DFT results

Calculations on a surface Co atom (bonded to 9 Co, and to 2 C of the adsorbate; 0.2 Å above the adsorbate-free surface's top heavy atom; one of 2 alike) beside intact adsorbed benzotriazole on bare Co(0001) (coverage 1.19 per nm²) with PBEsol ΔSCF on r2SCAN+rVV10 geometries (remark: its lab check passed, but had no case like this; about the mean of a spin-split line) yield a Co 2p3/2 binding energy shift relative to the substrate peak of -0.15 eV.